Computed values

With ωB97X-D3(BJ), we obtain for the gas-phase conversion of PtF<sub>6</sub> to Pt(CH<sub>3</sub>O)F<sub>5</sub> via protonolysis by CH<sub>3</sub>OH with release of HF a bond length r(Pt–F) (reactant 1, reacting bond) of 1.82 Å, a Pt-F Mayer BO (reacting bond, reactant 1) of 0.93, a Hirshfeld charge of Pt in the first reactant of 1.05 e, a separation between the H and O atoms of the second reactant's reacting bond of 0.96 Å and a MBO of the reacting H–O bond in reactant 2 of 0.98.